First-principles data

Q: What does DFT (PBE) give for Sr2MgReO6 [Fm-3m]?
A: The elastic modulus C44 is 78.30 GPa.

Q: What does rVV10 give for GeSnS3Se [P3m1]?
A: The elastic modulus C44 is 10.28 GPa.

Task: estimate the DFT (PBEsol) result for AlVO3 [Pm-3m].
Answer: elastic modulus C44 93.33 GPa, maximum local spin moment 2.124 μB, Poisson's ratio (Voigt–Reuss–Hill average) 0.271, v_L (polycrystal) 8.896 km/s, aggregate shear-wave velocity V_S 4.990 km/s and Debye temperature from elastic wave velocities 788.1 K

Q: What does GFN1-xTB (tight binding) give for Ga5AlN6 [R3]?
A: The elastic modulus C44 is 41.65 GPa, the Poisson's ratio (Voigt–Reuss–Hill average) is 0.274, the empirical-model Hv is 7.848 GPa, the v_L (polycrystal) is 5.806 km/s, the aggregate shear-wave velocity V_S is 3.240 km/s and the Debye temperature from elastic wave velocities is 458.6 K.